Calculated properties

Crystal & Space group & Case & Functional & Remark & Magnetic moment [μB per atom] \\
\hline
Pb2NiF6 & P-3m1, No. 164 & - & HSE06 & - & 0.22 \\
CrSbF6 & R-3 & on the lattice of MoSbF6 & HSE03 & - & 0.38 \\
χ-WCo3 & - & (10-10)-plane biaxial strain: -0.8% & r²SCAN & - & 0.39 \\
NiPS3 & C2/m & +3% uniaxial strain along [100], other dimensions held & rev-vdW-DF2 & - & 0.00 \\
Co5Pd2 & C2/m & - & PBEsol & - & 1.33 \\
NbCu7 & Fm-3m, No. 225 & - & PBEsol & doubtful & 0.20 \\
CoIr4Fe3 & I4/mmm, No. 139 & - & PBEsol & doubtful & 0.78 \\
RuCo5Cu2 & Immm, No. 71 & under +1.5% shear between [001] and [100] & PBEsol & - & 1.03 \\
WMn2Al & P4/mmm, No. 123 & - & rSCAN & doubtful & 1.29 \\
RhNi7 & Fm-3m, No. 225 & - & GAM & - & 0.75 \\
KU2S6 & Immm & - & PBEsol+SOC & doubtful & 0.26 \\
MgCo2 & Fd-3m & spins up-up-down-down & EV93 & - & 0.00 \\